Simulation summary

[r²SCAN] Mg2GeSn3O6 (Cm), on the lattice of Mg2CdSn3O6: hole effective mass m_h* harmonically averaged over directions = 2.542 mₑ